Computed values

When a single phosphorus atom on the (111) face of aluminum is calculated with r²SCAN+rVV10 (remark: not checked against measurements), the adsorption energy relative to the free atom (negative = bound) is -4.428 eV.